Calculated properties

gas-phase reaction Ta(iBu)F4 → TaF4 + iBu | ωB97M(2)//PBE0-D3(BJ) | bond dissociation enthalpy at 298 K: 287.9 kJ/mol